Simulation summary

Crystal	Space group	System	Method	Isotropic HFCC for ¹³C [MHz]	Dipolar part of the ¹³C hyperfine interaction, (A∥ − A_iso)/2 [MHz]	Spin density integrated over the atom's Voronoi cell [electrons]
4H-SiC	P63mc, #186	vanadium at the silicon position adjacent to antisite silicon on the carbon sublattice, 4H polytype, charge +2, spin 1/2, on the hexagonal site of C and the hexagonal site of Si, about Cs symmetry, nucleus: C with 4 Si at 1.86 to 1.89 Å, 4.03 Å from the atom with the most spin	PBEsol on HSE06 geometries	6.56	1.10	0.009
cubic diamond (C)	-	Pt_C defect, charge +1, spin 1/2, about C3v symmetry, nucleus: C with 3 C at 1.49 to 1.52 Å and 1 Pt at 1.86 Å, 3.12 Å from the atom with the most spin, mean of 3 alike	DD-PBE0 on HSE06 geometries	1.96	4.22	0.038